Ta-doped Al at 700 K by r2SCAN → ΔV per solute atom 1.89 Å3
Ti in Al at 700 K by r2SCAN → ΔV per solute atom 0.867 Å3
Y in Al at 600 K by r2SCAN → ΔV per solute atom 18.1 Å3
W in Al at 700 K by r2SCAN → ΔV per solute atom -2.80 Å3